Simulation summary

- La2 Pb5 S8 in C2/m, monoclinic: r2SCAN+rVV10 bulk modulus 57 GPa
- Bi4Ge3O12 in I-43d: r2SCAN+rVV10 bulk modulus 64 GPa
- Cs2 Ge5 La3 Se7 Th3 in P1, triclinic: GGA-PBEsol bulk modulus 37 GPa
- C5 Ca2 Ta4 in P-3m1, trigonal: r²SCAN bulk modulus 146 GPa
- NiHf11O24 in P2: r²SCAN bulk modulus 180 GPa
- Cd3I5 in C2/m: r2SCAN+rVV10 bulk modulus 14 GPa
- As1 H1 O3 in P-1, triclinic: r2SCAN+D4 bulk modulus 82 GPa
- LiCa2IBr2ClF in P-1: r2SCAN+rVV10 bulk modulus 17 GPa